Simulation summary

compound, space group, system, theory, remark, E_form [eV]
InGa5N6, Pm, "neutral V_Ga (site 2 of 5), supercell size: 24 atoms, reference: pure elements", DFT-LDA, doubtful: it includes the strain energy of another functional's geometry, 7.8